DFT results

We ran DFT (PBEsol) on Ni at the Σ5 (310)[001] symmetric tilt boundary in body-centred cubic Mo (solute concentration per unit boundary area: 1.27 nm⁻²) (remark: the same calculation in r2SCAN missed its lab check) and found that its lowest segregation energy E_seg,min with respect to the most stable solute site in bulk Mo (negative if bound) is -0.72 eV.